Simulation summary

Calculations on V- and N-doped o-Hf$_{0.5}$Zr$_{0.5}$O$_{2}$ (Pca2₁), V on 6.25% of cation sites and N on 3.12% of anion sites (zero stress, single Hf$_{15}$Zr$_{15}$V$_{2}$O$_{62}$N$_{2}$ SQS cell, homogeneous polarization switching with polar and spacer layers interchanged) with HSE06 on r2SCAN+rVV10 geometries (remark: another path to the same state is lower) yield a calculated energy band gap (at the transition state) of 4.00 eV.
Calculations on an O atom (neighbours Zn at 1.95 Å (which has 4 O), Zn at 2.00 Å (4 O), In at 2.14 Å (3 O), In at 2.25 Å (6 O); 3.32 Å from the defect) at an O vacancy (charge +1; the missing O was bonded to 1 In, 1 Ga and 2 Zn; nearest metals In at 1.8 Å, Zn at 2.2 Å, Zn at 2.6 Å, Ga at 3.0 Å and Ga at 3.6 Å) in amorphous 3:1:2 indium-gallium-zinc oxide with LAK on r2SCAN geometries (remark: a learned potential made the glass; this form is never the stable one in HSE06) yield a s-projected atomic spin population (PAW sphere) of 0.005 electrons and a n$_{p}$↑ − n$_{p}$↓ within the atomic PAW sphere of 0.053 electrons.
Calculations on the elementary step CNC(CH2)NC* → CH2CNC* + CN* over Ru(0001) in the presence of 7.9 preadsorbed CH species per nm² (1.02 nm² cell) with r2SCAN+rVV10//rev-vdW-DF2 (remark: the same calculation in rev-vdW-DF2 missed its lab check on clean surfaces' barriers; the layer rearranges into a lower form than its reference; the layer has a lower arrangement that the search missed; counts from the reactant's rearranged layer) yield an E$_{TS}$ − E$_{IS}$, with the adsorbed reactant as initial state of 1.30 eV and a reverse activation energy relative to the separately adsorbed products of 1.15 eV.
With LAK on r2SCAN geometries, we obtain for an O atom (bonded to 1 Ga and 2 Zn; 3.72 Å from the defect) at interstitial H (charge -1; as H on metal; nearest metals Zn at 1.7 Å, Zn at 1.8 Å, Zn at 2.6 Å, Zn at 3.3 Å and Zn at 3.3 Å) in amorphous Ga-Zn mixed oxide with a molar Ga-to-Zn ratio of 1:5 (remark: such values missed their lab check; a learned potential made the glass; usually not the lowest form at this charge) a C_Q(¹⁷O) of 3.76 MHz.
With r²SCAN, we obtain for an O atom (neighbours Ga at 1.86 Å (which has 4 O), Ga at 1.92 Å (4 O), In at 2.10 Å (5 O); 2.63 Å from the defect) at an O vacancy holding one H (charge +1; as H on metal; the missing O was bonded to 1 In, 2 Ga and 1 Zn; nearest metals Ga at 1.9 Å, Ga at 2.2 Å, In at 2.3 Å, Zn at 2.5 Å and Ga at 3.0 Å) in low-density a-InGaZnO$_{4}$ (ρ = 4.75 g/cm³) (remark: such values missed their lab check; a learned potential made the glass) a C_Q(¹⁷O) of 5.63 MHz and an asymmetry η$_{Q}$ of the quadrupole coupling tensor of 0.48.
Calculations on one Ag atom on free-standing monolayer 1H-MoS2 with Re in place of one Mo with r2SCAN+rVV10 (remark: this method missed its lab check) yield a maximum binding energy over all sites, relative to the free atom (positive = bound) of 0.97 eV, a saddle-point energy for passing through, measured from the free-atom limit of 4.32 eV, an energy at the most stable site relative to bulk Ag of 2.19 eV, an E$_{f}$ of the penetration transition state (μ_Ag = bulk Ag) of 7.49 eV, an energy of the lowest-energy site referenced to the adatom on the pristine sheet of -0.11 eV and a ΔE$_{TS}$ for passing through the sheet (ref. adatom on pristine sheet) of 5.19 eV.
Calculations on YMoC$_{2}$ (#62) (at the r2SCAN equilibrium geometry, lattice constants ordered b < a < c) with LAK yield a Sharvin conductance per unit area through the (001) plane of 0.351 ×10¹⁵ S/m², a Sharvin conductance per unit area through the (100) plane of 0.288 ×10¹⁵ S/m², a Sharvin conductance per unit area through the (010) plane of 0.413 ×10¹⁵ S/m², a Sharvin conductance per unit area through the (110) plane of 0.389 ×10¹⁵ S/m², a Sharvin conductance per unit area through the (101) plane of 0.315 ×10¹⁵ S/m² and a Sharvin conductance per unit area through the (011) plane of 0.404 ×10¹⁵ S/m².
Calculations on an H atom (neighbours Ga at 1.64 Å (which has 4 O), In at 2.34 Å (2 O); nearest O at 2.60 and 2.64 Å) at an O vacancy holding one H (charge -1; as H on metal; the missing O was bonded to 1 In, 1 Ga and 1 Zn; nearest metals In at 2.2 Å, In at 2.6 Å, Ga at 3.3 Å, Zn at 3.6 Å and Ga at 3.8 Å) in amorphous In-Ga-Zn oxide (In:Ga:Zn = 2:1:1) with HSE06 on r2SCAN geometries (remark: such values missed their lab check, which had only other elements; a learned potential made the glass; it may ionize in a larger cell; metals trap two of the electrons, and in HSE06 such forms are almost never as stable as charge +1; includes a lasting rearrangement of the glass) yield a nuclear quadrupole coupling constant C_Q of ²H of 0.061 MHz and an asymmetry η$_{Q}$ of the quadrupole coupling tensor of 0.13.
Calculations on bis(cyclopentadienyl)dihydridomolybdenum adsorbed on NH$_{2}$/NH$_{3}$-terminated AlN(0001), with NH$_{2}$ on 3/4 and NH$_{3}$ on 1/4 of the topmost Al atoms (1.00 nm² of surface per supercell) with rev-vdW-DF2//r2SCAN+rVV10 (remark: not checked against measurements; the polar slab has an unscreened field) yield a molecular adsorption energy (negative if bound) of -0.60 eV.
With HSE06 on r2SCAN geometries, we obtain for an In atom (neighbours O at 2.04, 2.12, 2.16, 2.19 and 2.20 Å; nearest metal Zn at 3.03 Å; 3.57 Å from the defect) at an O vacancy holding two H (charge +1; as two H on metals; the missing O was bonded to 2 In and 2 Zn; nearest metals Zn at 1.9 Å, In at 2.1 Å, In at 2.3 Å, Zn at 3.0 Å and Zn at 3.4 Å) in amorphous In-Zn oxide (In:Zn = 1:2) (remark: a learned potential made the glass; this method's Ga and In couplings were 30 to 70% too small in two measured radicals; the isotropic part lacks core polarization; this form is never the stable one in HSE06) a ¹¹⁵In isotropic hyperfine coupling constant of -36.9 MHz, a principal value of A(¹¹⁵In) with the smallest magnitude of -36.3 MHz, a ¹¹⁵In hyperfine interaction along the principal axis of second-strongest coupling of -37.0 MHz and a strongest principal hyperfine coupling to the indium-115 nucleus of -37.3 MHz.
With HSE06-D3//r2SCAN+rVV10, we obtain for atomic O adsorbed on β-Si3N4(0001) with 6.0 Si-H and 6.0 NH per nm² (θ = 0.67 nm⁻²) (remark: not checked against measurements; at best metastable, as a reacted form is lower in r2SCAN+rVV10; a bond of the surface opens) an E$_{ad}$ (negative values indicate attraction to the surface) of -2.44 eV and an adsorption energy referenced to half a gas-phase O$_{2}$ molecule of 0.27 eV.
With PBEsol, we obtain for S substituting for Si at the coincidence interface of tetragonal MoSi2(110) with Ru(0001) (Γ = 1/1.24 atoms/nm², 7:19 interface supercell, twisted by 4.2°, Ru lattice strained 1.6% and 1.3%) (remark: the same calculation in r2SCAN missed its lab check; an idealized interface, with no sites tried inside the Ru; the conductor would break within itself first) a Δ(2γ_int) per solute atom in the Rice-Wang model, solute on the MoSi$_{2}$ fracture surface (negative = embrittling) of -0.86 eV.
Calculations on t-Hf$_{0.5}$Zr$_{0.5}$O$_{2}$ (space group P42/nmc) with uncompensated vacancies on 3.12% of the O sublattice (Hf$_{16}$Zr$_{16}$O$_{62}$ SQS supercell, one configuration, matched to the polar phase's (111) plane at 0% biaxial strain, own lowest-energy orientation) with r²SCAN (remark: the same calculation in r2SCAN+rVV10 missed its lab check) yield an average clamped static dielectric constant of 75.4, a static permittivity normal to the film at fixed strain, with its fourfold axis at about 55° to the film's normal of 85.6, a lowest principal static κ at fixed strain of 18.0, an ε$_{2}$^S (static, ε$_{1}$^S ≤ ε$_{2}$^S ≤ ε$_{3}$^S, principal values) of 86.5 and a maximum principal value of the clamped static dielectric tensor (constant strain) of 121.7.
With scalar-relativistic r2SCAN, we obtain for a pair of neutral Zr and Lu atoms in vacuum (lowest state found, φ defined by V(r) = (Z_1Z_2e²/4πε_0r)φ(r)) (remark: not checked against measurements; r2SCAN's free Zr atom has a configuration that isn't the lowest in CCSD(T)) a Coulomb screening function at an internuclear distance of 1.8 Å of 0.000187, a Coulomb screening function at an internuclear distance of 2 Å of 3.41e-05, a Coulomb screening function at an internuclear distance of 2.2 Å of -4.09e-05 and a Coulomb screening function at an internuclear distance of 2.4 Å of -9.15e-05.
Calculations on the band of the bend of CH bonded to two C and Ru (the 2nd highest in wavenumber of 5 such; one mode per cell) at the reacting site after the step O-H* + RuCp2 → O-Ru(C5H5)* + CpH on (101)-oriented alpha-cristobalite SiO$_{2}$ with 4.9 Q3 Si-OH surface sites per nm² (computational cell 1.6 nm² in area) with rev-vdW-DF2 (remark: such values missed their lab check in r2SCAN+rVV10; the product may have lower forms) yield a harm. freq. of 1223 cm^-1.
Calculations on a 3-atom Mn cluster on monolayer h-BN (lowest flat-lying form) with r2SCAN+rVV10 yield a closest Mn···Mn contact within the cluster of 2.78 angstrom, a nearest-neighbor distance to a surface N atom of 3.09 angstrom, a q$_{B}$(cluster) of 0.13 e, a Hirshfeld-partitioned net spin moment on the supported cluster of 14.7 μ_B and a cluster adhesion energy referenced to the unrelaxed gas-phase cluster in its supported shape (positive means bound) of 0.59 eV.